Computed values

formula	case	theory	remark	adsorption energy for molecular (undissociated) adsorption, negative if favourable [eV]
methylated a-SiO$_2$ (SiOCH model) with 2.8 Si-CH$_3$ and 1.4 OH per nm²	MoOCl4 adsorbed, 1.45 nm² supercell	optB88-vdW//r2SCAN+rVV10	not checked against measurements; one patch of a glass that a learned potential made; the slab may have a lower form	-0.87